[r2SCAN meta-GGA] tetragonal Pd5Tl2Se2 in P4/mmm: lowest principal resistivity ρ_min at room temperature (phonon scattering only) = 52.81 micro-ohm cm, electrical resistivity anisotropy ratio (max/min) = 3.91, phonon-limited resistivity at 77 K from the Ziman formula (r2SCAN) = 14.00 micro-ohm cm, temperature coefficient of the phonon-limited resistivity at room temperature in r2SCAN = 0.347 % per K, Drude relaxation time at room temperature (r2SCAN) = 8.8 fs, r2SCAN plasma frequency = 2.82 eV